Calculated properties

Calculations on LiYSF$_2$ (P4mm) with DFT (r2SCAN) yield a calculated E$_g$ (direct) of 3.75 eV.